Simulation summary

| formula | case | theory | remark | lowest removal energy found among the sites, with any ligands supplied by the surface [eV] |
|---|---|---|---|---|
| initially bare monoclinic ZrO2(-111), after adsorbing 6.8 HBr per nm² | removal of one surface atom as H2O(g), 1.33 nm² cell | HSE06//r2SCAN+rVV10 | not checked against measurements; a rebuilt layer, which a real surface needn't reach; an upper bound | 0.85 |
| amorphous HfO2 after F-for-OH substitution at 3.3 nm⁻², from an initial OH coverage of 6.7 nm⁻² | removal of one surface atom as HfF4(g), A = 1.20 nm² per surface cell | HSE06//r2SCAN+rVV10 | not checked against measurements; a rebuilt layer, which a real surface needn't reach; an upper bound; one patch of a glass that a learned potential made | 4.41 |
| rearranged form of bare β-Ga2O3(010), after adsorbing 7.3 HF per nm² | removal of one surface atom as H2O(g), 1.37 nm² cell | RPBE//r2SCAN+rVV10 | not checked against measurements; a rebuilt layer, which a real surface needn't reach; an upper bound | 0.69 |
| hydroxylated bixbyite Y2O3(111) (3.1 bridging OH/nm²) after adsorption of 2.1 HF/nm² | removal of one surface atom as H2O(g), A = 1.94 nm² per surface cell | RPBE//r2SCAN+rVV10 | not checked against measurements; an upper bound | 0.79 |
| Si0.5Ge0.5(100)-(2×1), with one H on each dimer atom, after replacing 0.8 H per nm² by F | removal of one surface atom as SiF(g), A = 1.23 nm² per surface cell | rev-vdW-DF2//r2SCAN+rVV10 | not checked against measurements; an upper bound; one random arrangement of the alloy | 5.54 |
| initially bare Pt(111), after adsorbing 11.2 O per nm² | removal of one surface atom as Pt(g), 0.80 nm² cell | r2SCAN+rVV10 | not checked against measurements; a rebuilt layer, which a real surface needn't reach; an upper bound; r2SCAN+rVV10's magnetism here may be an artefact | 6.57 |
| O-precovered Ru(0001) (θ_O = 0.25 ML, hcp hollows, 2×2) with F adsorbed at 15.9 atoms/nm² | removal of one surface atom as RuF4(g), A = 1.01 nm² per surface cell | r2SCAN+rVV10 | not checked against measurements; a rebuilt layer, which a real surface needn't reach; an upper bound | 1.92 |
| initially clean a-InGaZnO4 after O → 2 Br exchange at 3.4 O sites per nm² | removal of one surface atom as ZnBr2(g), A = 1.16 nm² per surface cell | RPBE//r2SCAN+rVV10 | not checked against measurements; a rebuilt layer, which a real surface needn't reach; an upper bound; one patch of a glass that a learned potential made | 0.43 |
| hydroxylated wurtzite ZnO(0001) (5.6 bridging OH/nm²) following adsorption of 7.4 HF/nm² | removal of one surface atom as H2O(g), A = 1.08 nm² per surface cell | rev-vdW-DF2//r2SCAN+rVV10 | not checked against measurements; a rebuilt layer, which a real surface needn't reach; an upper bound; the polar slab has an unscreened field | 0.74 |
| Al(110) slab, initially bare, with N surface coverage of 17.8 atoms per square nanometre | removal of one surface atom as Al(g), A = 0.90 nm² per surface cell | RPBE//r2SCAN+rVV10 | not checked against measurements; a rebuilt layer, which a real surface needn't reach; an upper bound | 3.65 |
| HBr-covered MgO(100) (11.4 HBr/nm², initially bare) | removal of one surface atom as MgBr2(g), A = 1.41 nm² per surface cell | rev-vdW-DF2//r2SCAN+rVV10 | not checked against measurements; a rebuilt layer, which a real surface needn't reach; an upper bound | 2.68 |
| initially bare Mo(110), after adsorbing 1.2 S per nm² | removal of one surface atom as Mo(g), 0.84 nm² cell | RPBE//r2SCAN+rVV10 | not checked against measurements; an upper bound | 6.78 |
| Cl-covered GaAs(110) at a coverage of 11.8 Cl atoms/nm², starting from the clean surface | removal of one surface atom as GaCl3(g), A = 1.35 nm² per surface cell | RPBE//r2SCAN+rVV10 | not checked against measurements; a rebuilt layer, which a real surface needn't reach; an upper bound | -0.66 |
| hydroxylated α-Al2O3(0001), with 15.3 bridging OH per nm², after adsorbing 5.8 HCl per nm² | removal of one surface atom as H2O(g), 1.37 nm² cell | RPBE//r2SCAN+rVV10 | not checked against measurements; an upper bound | 0.92 |
| (2×1)-reconstructed Si(100) with one H on every dimer atom after H→Br exchange of 5.1 per nm² | removal of one surface atom as SiBr2(g), A = 1.18 nm² per surface cell | rev-vdW-DF2//r2SCAN+rVV10 | not checked against measurements; an upper bound | 4.97 |
| Ag(100) slab, initially bare, with Cl surface coverage of 6.0 atoms per square nanometre | removal of one surface atom as AgCl(g), A = 1.33 nm² per surface cell | RPBE//r2SCAN+rVV10 | not checked against measurements; an upper bound | 1.66 |
| GaN(0001) with 75% of the surface Ga atoms terminated by OH and 25% by H2O, after adsorption of 1.9 HCl/nm² | removal of one surface atom as NH3(g), A = 1.05 nm² per surface cell | RPBE//r2SCAN+rVV10 | not checked against measurements; a rebuilt layer, which a real surface needn't reach; an upper bound; the polar slab has an unscreened field; the starting surface has a lower form | 0.25 |
| otherwise clean, siloxane-terminated (0001) surface of α-quartz SiO2 at an adsorbed HCl coverage of 2.8 nm⁻² | removal of one surface atom as H2O(g), A = 1.44 nm² per surface cell | rev-vdW-DF2//r2SCAN+rVV10 | not checked against measurements; a rebuilt layer, which a real surface needn't reach; an upper bound | 1.34 |
| initially pristine (10-10) surface of β-Si3N4 in which 3.0 nitrogen atoms per nm² have each been exchanged for 3 Cl | removal of one surface atom as SiCl4(g), A = 1.32 nm² per surface cell | RPBE//r2SCAN+rVV10 | not checked against measurements; a rebuilt layer, which a real surface needn't reach; an upper bound; this coverage is unstable against its neighbours, or a lower structure was missed | 3.67 |
| Rh(111) slab, initially bare, with H surface coverage of 5.4 atoms per square nanometre | removal of one surface atom as Rh(g), A = 0.75 nm² per surface cell | RPBE//r2SCAN+rVV10 | not checked against measurements; an upper bound; its electronic state is in doubt; r2SCAN+rVV10's magnetism here may be an artefact | 6.06 |
| Cu(100) slab, initially bare, with H surface coverage of 3.9 atoms per square nanometre | removal of one surface atom as Cu(g), A = 1.01 nm² per surface cell | RPBE//r2SCAN+rVV10 | not checked against measurements; an upper bound | 3.13 |
| AlN(10-10), with one NH2 on each top Al and one H on each top N, after replacing 6.5 NH2 per nm² by F | removal of one surface atom as AlF3(g), A = 0.93 nm² per surface cell | rev-vdW-DF2//r2SCAN+rVV10 | not checked against measurements; an upper bound | 7.23 |
| fluorinated rutile SnO2(110) surface with 4.7 terminal and 4.7 bridging F atoms per nm², in which 2.3 O atoms per nm² are then each replaced by 2 F | removal of one surface atom as SnF4(g), A = 1.29 nm² per surface cell | r2SCAN+rVV10 | not checked against measurements; a rebuilt layer, which a real surface needn't reach; an upper bound; sensitive to the slab's thickness | 2.41 |
| initially bare NiO(100), after replacing 2.9 O per nm² by 2 Cl each | removal of one surface atom as NiCl2(g), A = 1.38 nm² per surface cell | rev-vdW-DF2//r2SCAN+rVV10 | not checked against measurements; a rebuilt layer, which a real surface needn't reach; an upper bound | 2.02 |